DFT results

Q: What does HSE06 ΔSCF on r2SCAN geometries give for Hf replacing Y neighboring an O monovacancy (HfY–VO) in cubic Y2O3 (charge +1, on the Y site with 6 O at 2.25 to 2.33 Å, atom: Hf with 5 O at 2.07 to 2.19 Å, part of the defect) (remark: such values missed their lab check, which had only other elements; the frozen core may make Hf's shifts 10 to 20% too large)?
A: The ΔEB(Hf 4f) relative to Hf_Y (q = +1) is -0.75 eV.

Q: What does PBEsol ΔSCF on HSE06 geometries give for a Hf atom (bonded to 6 O at 2.11 to 2.23 Å and 1 F at 2.11 Å; bonded to the added F; 5.2 Å into the amorphous HfO2 from the interface) at an O vacancy with added F (charge +1; 5.5 Å into the amorphous HfO2 from the interface) in a stack of amorphous HfO2 film on amorphous In2O3 (remark: atoms' shifts narrowly missed their lab check; one small model of the interface; the frozen core made Hf's shifts 21% too large in test molecules)?
A: The hafnium 4f binding energy minus its average over the interior of the amorphous HfO2 lacking the defect is 0.67 eV, the initial-state (IS) core-level shift ΔEIS of Hf 4f, with the mean binding energy inside the defect-free amorphous HfO2 taken as zero is 0.70 eV and the final-state relaxation component of the hafnium 4f photoemission shift from the average line inside the amorphous HfO2 before the defect is introduced is -0.03 eV.

Task: estimate the r2SCAN ΔSCF result for Hf replacing Zr neighboring Y replacing Zr (HfZr–YZr) in monoclinic ZrO2 (charge -1, atom: Hf with 7 O at 2.06 to 2.23 Å, part of the defect) (remark: such values missed their lab check, which had only other elements; the frozen core may make Hf's shifts 10 to 20% too large).
Answer: ΔEB(Hf 4f) relative to Hf_Zr (q = 0) -0.17 eV, initial-state contribution to the Hf 4f core-level shift relative to substitutional Hf on the Zr site in charge state 0 -0.17 eV and final-state contribution to the Hf 4f core-level shift relative to Hf on the Zr site in charge state 0 0.00 eV

Q: What does r2SCAN ΔSCF on HSE06 geometries give for a Hf atom (bonded to 5 O at 1.94 to 2.41 Å and 1 F at 1.99 Å; bonded to the added F; 0.6 Å into the amorphous HfO2 from the interface) at an O vacancy with added F (charge +1; 1.1 Å into the amorphous InGa3Zn2O8 from the interface) in a stack of amorphous HfO2 film on amorphous InGa3Zn2O8 (remark: atoms' shifts narrowly missed their lab check; one small model of the interface; includes a wider rearrangement of the stack; the frozen core made Hf's shifts 21% too large in test molecules)?
A: The Hf 4f binding energy shift with respect to the same atom without the defect is -0.33 eV.

Task: estimate the r2SCAN ΔSCF on HSE06 geometries result for a Hf atom (bonded to 6 O at 1.97 to 2.17 Å; 4.0 Å from the defect's centre; 3.3 Å into the amorphous Hf0.5Zr0.5O2 from the interface) at interstitial H (charge -1; 3.0 Å into the amorphous Hf0.5Zr0.5O2 from the interface) in a stack of amorphous Hf0.5Zr0.5O2 on amorphous SiO2 (remark: atoms' shifts narrowly missed their lab check; one small model of the interface; the frozen core made Hf's shifts 21% too large in test molecules).
Answer: Hf 4f binding energy shift with respect to the same atom without the defect -0.11 eV

Q: What does r2SCAN ΔSCF on HSE06 geometries give for a Hf atom (bonded to 5 O at 1.90 to 2.23 Å and 1 Ga at 2.96 Å; 1.9 Å from the defect's centre; 1.9 Å into the amorphous HfO2 from the interface at the Ga face (0001) of GaN) at an O vacancy (charge 0; 2.5 Å into the amorphous HfO2 from the interface at the Ga face (0001) of GaN) in a stack of HfO2/GaN(0001) (remark: atoms' shifts narrowly missed their lab check; one small model of the interface; atoms move off their sites; the frozen core made Hf's shifts 21% too large in test molecules)?
A: The hafnium 4f binding energy minus its average over the interior of the amorphous HfO2 lacking the defect is -0.38 eV.

Task: estimate the LAK ΔSCF on r2SCAN geometries result for a Hf atom (bonded to 5 O at 1.99 to 2.25 Å and 1 Cl at 2.52 Å; bonded to the added Cl; 3.5 Å into the monoclinic HfO2(001) from the electrode's outer plane) at Cl on O's site (2.2 Å into the monoclinic HfO2(001) from the electrode's outer plane) in a stack of monoclinic HfO2(001) between TaN(001) electrodes (remark: atoms' shifts narrowly missed their lab check; one small model of the interface; the stack has a lower, rebuilt form; without the defect, a final state screened by an electron from the metal, up to 1 eV under the poorly screened one; a final state screened by an electron from the metal, up to 1 eV under the poorly screened one; the frozen core made Hf's shifts 21% too large in test molecules).
Answer: Hf 4f binding energy shift with respect to the same atom without the defect -0.08 eV